We ran SevenNet-l3i5 (machine-learned potential) on a neutral Ga vacancy (6-fold site) in In3Ga3S8 (Imm2) (28-atom cell, from the pure elements) and found that its formation energy E_f is 0.15 eV.

When Ag substituting for Pt (site 4 of 4) in HfMn2Pt9 (P4/mmm) (11.1% Ag) is calculated with DFT (r2SCAN), the density of states within about 0.4 eV of the Fermi energy is 0.544 states/eV per atom, the spin polarization near the Fermi level is 18.95 %, the total spin magnetic moment of the cell is 9.211 μB and the largest local spin magnetic moment μ_spin is 4.218 μB.

When a Ni substitutional on Pd (12-fold site) in MnPd5Ga (P4/mmm) (1 in 20) is calculated with DFT (PBEsol), the density of states within about 0.4 eV of the Fermi energy is 0.840 states/eV per atom, the spin polarization near the Fermi level is 2.48 %, the total spin magnetic moment of the cell is 16.45 μB and the largest local spin magnetic moment μ_spin is 3.796 μB.

We ran DFT (r2SCAN) on a (010)-oriented brookite TiO2 surface (Pbca) (4.6 Å film) and found that its electron affinity (EA) is 4.67 eV. Experimentally, TiO2 (phase not stated) has an electron affinity of 4.1 eV.

When a neutral vacancy on the Br sublattice in RbMnCl2Br (I4/mcm) (30-atom cell) is calculated with optB88-vdW (remark: doubtful), the total spin magnetic moment of the cell is 0.000 μB and the largest local spin magnetic moment μ_spin is 4.344 μB.

When Bi substituting for Te in Cu2CdSiS2Te2 (C2) (1 in 8) is calculated with vdW-DF2 (remark: doubtful: it includes the strain energy of another functional's geometry), the substitution energy E_sub is 1.18 eV.

We ran DFT (PBEsol) on a (101)-oriented Zr5Ga3 surface (I4/mcm) (4.8 Å film) and found that its calculated band gap is 0.00 eV. Experimentally, bulk Zr5Ga3 (D8_8 (Mn5Si3 type), P63/mcm) has a band gap of 0 eV (a metal, no gap).

When a neutral vacancy on the Pd sublattice (next to 7 Au, 1 In and 4 Pd) in Pd6Au5In (Immm) (36-atom cell) is calculated with r²SCAN+SOC, the density of states within about 0.4 eV of the Fermi energy is 0.430 states/eV per atom.